At the DFT (r2SCAN) level, CdMgMoWO8 (P2, No. 3) (remark: doubtful: it includes the strain energy of another functional's geometry) shows a formation energy of -2.29 eV atom⁻¹. According to MACE-MPA-0 (machine-learned potential), the (100) face of Fe-Ni compound FeNi4 (C2/m, No. 12) (t_film = 7.2 Å) has a specific surface energy of 2.57 J m-2. At the PBE+D3(BJ) level, the (10-10) surface of wurtzite MgTe (P63mc) (8.0 Å film) shows an IP of 5.84 eV. According to LAK, zinc-blende ZnS (F-43m) has a calculated energy band gap of 3.21 eV. When it is measured, the band gap is 3.6 eV (β, 0 K). According to DFT-PBE, a neutral C interstitial in NbC (F-43m) (32-atom cell, Nb-rich) has a ΔE_f of 1.72 eV. At the DFT-PBEsol level, InGaPSb (Cm, No. 8) shows a mean interatomic distance between antimony and its 4 nearest neighbouring atoms of 2.719 Å. At the DFT (r2SCAN) level, Al5GaAs4Sb2 (Cm, No. 8) shows an enthalpy of mixing ΔH_mix from the Imm2 end members Al3As2Sb and Ga3As2Sb of -2.843 meV per atom. According to vdW-DF-cx, the neutral point defect V_Al in B3 AlP (in the phosphorus-rich limit, using a cell of 32 atoms) (remark: doubtful: it includes the strain energy of another functional's geometry) has a ΔE_f of 3.82 eV.